Computed values

According to PBE+D3(BJ), Re1 S3 Se1 Ti1 in P3m1, #156 (at 3 GPa) has a density of states N(E) averaged over approximately EF ± 0.2 eV of 0.700 states/eV per atom.
According to DFT (PBEsol), Cu1 Ti1 in P-6m2, #187 has a density of states N(E) averaged over approximately EF ± 0.2 eV of 1.081 states/eV per atom and a ⟨vF⟩ of 2.910 10⁵ m/s.
According to DFT (LDA), delafossite PdCoO2 in R-3m (remark: doubtful) has a density of states N(E) averaged over approximately EF ± 0.2 eV of 0.168 states/eV per atom.
At the DFT (PBEsol) level, a sheet of ZrSeTe (on the lattice of MoSeTe) shows a density of states N(E) averaged over approximately EF ± 0.2 eV of 1.243 states/eV per atom.
At the revTPSS level, PtCo2Ni in P3m1 shows a density of states N(E) averaged over approximately EF ± 0.2 eV of 0.822 states/eV per atom, a ⟨vF⟩ of 3.766 10⁵ m/s, a spin polarization around the Fermi energy of -59.90 % and a highest spin moment of any atom of 1.800 μ_B.
According to PBE+D3(BJ), S2 Ti1 in P-3m1, #164 (+2.4% biaxial strain in the (0001) plane) (remark: doubtful) has a density of states N(E) averaged over approximately EF ± 0.2 eV of 0.149 states/eV per atom.
According to DFT (PBEsol), Nb1 O4 Ru1 in Cmmm, #65 (+2.4% uniaxial strain along [010]) has a density of states N(E) averaged over approximately EF ± 0.2 eV of 0.756 states/eV per atom, an energy relative to the unstrained structure of 7.275 meV/atom and a uniaxial stress σ (positive in tension) of 8.641 GPa.
According to DFT (PBEsol), ordered W0.5Mo0.5Ge0.5Si1.5 in Cm, #8 has a density of states N(E) averaged over approximately EF ± 0.2 eV of 0.102 states/eV per atom.
According to DFT (LDA), Cu1 O4 Zn3 in C2/m, #12 has a density of states N(E) averaged over approximately EF ± 0.2 eV of 0.172 states/eV per atom, a spin polarization around the Fermi energy of 0.38 % and a highest spin moment of any atom of 0.492 μ_B.
According to LDA (VWN), AgZn in Fd-3m (on the lattice of AgCd) has a density of states N(E) averaged over approximately EF ± 0.2 eV of 0.284 states/eV per atom and a ⟨vF⟩ of 12.96 10⁵ m/s.
At the DFT (r2SCAN) level, O6 Ru1 Sr2 Ti1 in I4/m, #87 shows a density of states N(E) averaged over approximately EF ± 0.2 eV of 0.218 states/eV per atom, a spin polarization around the Fermi energy of -100 % and a highest spin moment of any atom of 1.439 μ_B.
According to DFT (PBEsol), cubic Mg2Sn has a density of states N(E) averaged over approximately EF ± 0.2 eV of 0.077 states/eV per atom.
At the DFT (PBEsol) level, Pt7Ni in P2/m (+2% biaxial strain in the (001) plane, other dimensions held) shows a density of states N(E) averaged over approximately EF ± 0.2 eV of 1.775 states/eV per atom, a spin polarization around the Fermi energy of -20.67 %, a highest spin moment of any atom of 0.815 μ_B, an energy relative to the unstrained structure of 21.23 meV/atom and a ⟨σ∥⟩ (tension positive) of 10.96 GPa.
According to DFT (LDA), ordered Sn0.25Ge0.75 in R3m, #160 (+4.5% shear strain between [0001] and [1-100]) has a density of states N(E) averaged over approximately EF ± 0.2 eV of 0.096 states/eV per atom.
At the DFT (PBE) level, a sheet of HfTi2Se5Te shows a density of states N(E) averaged over approximately EF ± 0.2 eV of 0.254 states/eV per atom.
According to LAK, Mo1 Nb1 Si4 in Amm2, #38 has a density of states N(E) averaged over approximately EF ± 0.2 eV of 0.533 states/eV per atom.